At the r2SCAN+rVV10 level, triclinic In4BrF3 [P1] shows a formation enthalpy of -1.54 eV/atom.

At the r²SCAN level, TaPt2Be [P4/mmm] shows a net magnetic moment μ of 0.00 μB per atom.